With r²SCAN, we obtain for Ni3Ag in Pmm2, no. 25 a volume of 12 Å³/atom.

With PBEsol, we obtain for RhCoNi2Ag2 in Cm a volume of 13 Å³/atom.

Calculations on RbGaBr6 in P1, no. 1 with r²SCAN yield a volume of 39 Å³/atom.

Calculations on Zr2Ta2FeCo in P4212, no. 90 with r²SCAN yield a volume of 17 Å³/atom.